First-principles data

With r²SCAN, we obtain for rhombohedral Mn₄Co₈Al₃Ge (#166) a Ge 4s PDOS per atom integrated over occupied states of 1.4, a centre of gravity of the occupied Ge 4s states with respect to the Fermi energy of -9.89 eV, a Ge 4p PDOS per atom integrated over occupied states of 3.2 and a centre of gravity of the occupied Ge 4p states with respect to the Fermi energy of -4.46 eV.